First-principles data

Within MS-B86bl, HfCuSn [Pnma] is found to have a density of states within about 0.4 eV of the Fermi level of 0.394 states/eV per atom.
Within r²SCAN-L, Ti2PdAg [Fm-3m] is found to have a formation energy of -0.1 eV per atom.
Li2YScS4 [P2/m] was studied in LDA, where its calculated smallest direct gap equals 1.357 eV.
Within GGA-PBEsol, Nb4Ni3 [P6/mmm] (using the Nb4Au3 cell parameters) is found to have a bulk modulus of 79 GPa.
Sc2InGa2N5 [P-1] was studied in N12, where its volume equals 11 Å³ per atom.
Within r²SCAN, cubic Laves phase YbPt2 (remark: 4f levels left out) is found to have a calculated band gap of 0.0 eV.
Ca2AgCuAs2 [P-6m2] was studied in MACE-MPA-0 (machine-learned potential), where its volume equals 22 Å³ per atom.
Within LDA, LaZnIn [P6_3mc] is found to have a calculated band gap of 0.0 eV.
Mo3VS8 [P-6m2] ((0001) biaxial strain, ε = -1.5%) was studied in rev-vdW-DF2+SOC, where its density of states within about 0.4 eV of the Fermi level equals 0.201 states/eV per atom, its largest spin moment on one atom equals 0.526 μB and its largest orbital moment on one atom, in size equals 0.003 μB.
Within GGA-PBEsol, Li2SnO3 [Cmc21] is found to have a hole mass (harmonic mean over directions) of 1.269 m_e, a shear modulus (Hill average) of 26.95 GPa, a Young's modulus (Hill average) of 70.36 GPa, a Poisson's ratio (Hill average) of 0.306 and a longitudinal speed of sound in a polycrystal of 4.795 km/s.
Within r²SCAN, VGe2 [P6_222] (remark: doubtful: the average over energy may be far from the value at the Fermi level itself, and can even change the other way) is found to have a density of states within about 0.2 eV of the Fermi level of 0.577 states/eV per atom.
LaLuCl2Br4 [C2] was studied in optB88-vdW, where its calculated band gap equals 3.3 eV.
Within GGA-PBEsol, rutile VO2 [P42/mnm] (-1.5% uniaxial strain along [110]) is found to have a magnetic moment of 0.3 μB per atom.
Within GGA-PBEsol, RhAsS [Pmn2_1] (using the CoAsS cell parameters) is found to have an onset of strong absorption (10 per μm) of 1.550 eV, a reflectance at 589 nm of 45.58 %, a refractive index at 589 nm of 4.823, an extinction coefficient at 589 nm of 1.243, a refractive index at 193 nm of 2.032 and an extinction coefficient at 193 nm of 2.483.
MgCd3S2Se2 [R3m] was studied in PBEsol+D3(BJ), where its lowest optical phonon at the zone centre (negative if imaginary) equals 25.61 cm⁻¹.
IrAlO4 [Pmmn] was studied in AM05 (remark: doubtful: it includes the strain energy of another functional's geometry), where its energy relative to the I41md order equals 2.974 meV/atom.
Within LDA, HfTi3C2N2 [Pmmm] (+1% biaxial strain in the (001) plane) is found to have a density of states within about 0.2 eV of the Fermi level of 0.310 states/eV per atom.
MgZrPd [P-62m] was studied in HSE, where its calculated band gap equals 0.0 eV.
TaRuCo2 [I4/mmm] ((001) biaxial strain, ε = +0.8%) was studied in r²SCAN, where its density of states within about 0.2 eV of the Fermi level equals 0.731 states/eV per atom, its mean Fermi velocity equals 3.228 10⁵ m/s, its energy relative to the unstrained cell equals 2.249 meV/atom and its mean in-plane stress, positive in tension equals 3.665 GPa.
Sc5SeO4 [R-3m] was studied in HSE, where its density of states within about 0.2 eV of the Fermi level equals 0.392 states/eV per atom.
CS2 [Pbcn] was studied in HSE06+BSE, where its binding energy of the lowest direct exciton equals 2.846 eV and its energy of the lowest bright exciton equals 3.263 eV.
Within PET-OMAD-S (machine-learned potential), Ge2SnS3 [P-3m1] is found to have a volume of 20 Å³ per atom.
C8H8BrNSe2 [P2_1] was studied in SOGGA11, where its electron effective mass equals 3.10 electron masses.
C12H4Cl4S4 [P2_1/c] was studied in HSE06+D3(BJ), where its electron effective mass equals 7.83 electron masses.
MnIrZn4 [C2/m] was studied in LDA, where its magnetic moment equals 0.0 μB per atom.
Within PET-OMat-S (machine-learned potential), Sr2Pt3AuSn4 [P-4m2] is found to have a lowest optical phonon at the zone centre (negative if imaginary) of -34.94 cm⁻¹.
Within HSE, CoRuNi4Zn2C2 [I4/mmm] is found to have a calculated band gap of 0.0 eV.
YFeGa [P4/nmm] ((110) biaxial strain, ε = -1%) was studied in rMS-RPBEl, where its volume equals 19 Å³ per atom.
Within r²SCAN+D3(BJ), C2H6Cl5TaSe [Cmc2_1] is found to have a formation energy of -0.8 eV per atom.
Within r²SCAN, Zn2Hg2SSe3 [P3m1] (+0.8% biaxial strain in the (0001) plane) is found to have a volume of 25 Å³ per atom.
Within GGA-PBEsol, LuS2 [C2/m] is found to have a calculated band gap of 1.7 eV.
CdGeP2 [Cm] was studied in GGA-PBEsol, where its density of states within about 0.4 eV of the Fermi level equals 0.259 states/eV per atom and its energy relative to the I-42d order equals 144.1 meV/atom.